Computed values

| crystal | symmetry | case | functional | result |
|---|---|---|---|---|
| cubic Pd6Zn2B | Fm-3m | using the Mg2Pd6B cell parameters | GGA-PBEsol | Poisson's ratio (Hill average) 0.361; longitudinal speed of sound in a polycrystal 4.563 km/s; transverse speed of sound in a polycrystal 2.127 km/s; elastic Debye temperature 294.0 K |
| cubic W5Ti3 | Im-3m | - | GGA-PBEsol | Poisson's ratio (Hill average) 0.379; longitudinal speed of sound in a polycrystal 4.724 km/s; transverse speed of sound in a polycrystal 2.086 km/s; elastic Debye temperature 281.2 K |
| cubic SnV6Si | Pm-3 | - | r²SCAN | Poisson's ratio (Hill average) 0.373; longitudinal speed of sound in a polycrystal 6.158 km/s; transverse speed of sound in a polycrystal 2.771 km/s; elastic Debye temperature 386.9 K |
| cubic perovskite barium bismuthate | - | pressure: 2 GPa | GGA-PBEsol | Poisson's ratio (Hill average) 0.285; longitudinal speed of sound in a polycrystal 5.178 km/s; transverse speed of sound in a polycrystal 2.841 km/s; elastic Debye temperature 371.6 K |
| cubic SnHf3 | Pm-3n | - | r²SCAN | Poisson's ratio (Hill average) 0.339; longitudinal speed of sound in a polycrystal 3.725 km/s; transverse speed of sound in a polycrystal 1.839 km/s; elastic Debye temperature 221.0 K |
| cubic AuRh7 | Fm-3m | - | DFT-LDA | Poisson's ratio (Hill average) 0.297; longitudinal speed of sound in a polycrystal 5.909 km/s; transverse speed of sound in a polycrystal 3.176 km/s; elastic Debye temperature 441.3 K |
| TiRuRhAl | F-43m | - | GGA-PBEsol | Poisson's ratio (Hill average) 0.263; longitudinal speed of sound in a polycrystal 6.860 km/s; transverse speed of sound in a polycrystal 3.889 km/s; elastic Debye temperature 538.8 K |
| cubic krypton | Fm-3m | - | PBEsol+D3(BJ) | Poisson's ratio (Hill average) 0.259 |
| cubic GaTi3C | Pm-3m | - | GGA-PBEsol | Poisson's ratio (Hill average) 0.237; longitudinal speed of sound in a polycrystal 7.575 km/s; transverse speed of sound in a polycrystal 4.447 km/s; elastic Debye temperature 609.5 K |
| cubic rubidium monoxide | Fm-3m | using the K2O cell parameters | HSE | Poisson's ratio (Hill average) 0.361; longitudinal speed of sound in a polycrystal 4.041 km/s; transverse speed of sound in a polycrystal 1.882 km/s; elastic Debye temperature 225.9 K |
| cubic AlCr6P | Pm-3 | - | HSEsol | Poisson's ratio (Hill average) 0.251; longitudinal speed of sound in a polycrystal 8.528 km/s; transverse speed of sound in a polycrystal 4.914 km/s; elastic Debye temperature 734.1 K |
| Sr3PbO4 | Pm-3m | on the lattice of Sr3CaO4 | PBEsol+U | Poisson's ratio (Hill average) 0.288; longitudinal speed of sound in a polycrystal 5.383 km/s; transverse speed of sound in a polycrystal 2.938 km/s; elastic Debye temperature 386.5 K |